rSCAN gives NbTiN2 (C2/m) a computed band gap of 0.0 eV. rSCAN predicts that iron monosilicide (FeSi) (P213) (in the OsSi lattice) has a density of states within about 0.2 eV of the Fermi level of 0.796 states/eV per atom, a spin polarisation near the Fermi level of -46.16 % and a largest spin moment on one atom of 1.973 μB. LDA predicts that B3NPAs (P3m1) has a volume of 10 Å³/atom. PBE gives cubic scandium dodecaboride (-2.25% biaxial strain parallel to (110)) a density of states within about 0.4 eV of the Fermi level of 0.077 states/eV per atom. PBE gives WNbSi4 (Cmme) a volume of 14 Å³/atom. Experimentally, BaTiO3 (P4mm) has a band gap of 3.1 eV (bulk). HSEsol gives rhombohedral barium titanate a computed band gap of 4.0 eV. PBEsol predicts that Mg4Se3Te (Cm) has a volume of 28 Å³/atom. PET-MAD-S 1.6 (machine-learned potential) predicts that Sc2Ca2CAs2 (P-6m2) (+1.2% uniaxial strain parallel to [0001]) (remark: without LO-TO splitting) has a highest zone-center phonon frequency of 379 cm-1. PBEsol gives a sheet of GeSb2STe3 (+1.5% uniaxial strain in its plane, at right angles to a shortest lattice vector) (remark: doubtful: the k-points may have missed a band edge, or a crossing of bands) a hole mass (harmonic mean over directions) of 0.182 m_e. mBJ predicts that Cd5S3Se2 (R3m) has a hole mass (harmonic mean over directions) of 0.505 m_e. As measured, unstrained GaP (sphalerite, F-43m) has a hole mass of 0.67 m_e. PBEsol predicts that gallium phosphide (GaP) ([110]–[001] shear strain: +1.5%) has a hole mass (harmonic mean over directions) of 0.223 m_e, an energy relative to the unstrained cell of 0.950 meV/atom and a shear stress of 1.021 GPa. HSEsol predicts that TiGeO4 (Cmmm) (-0.5% biaxial strain parallel to (010)) has a computed smallest direct gap of 2.817 eV.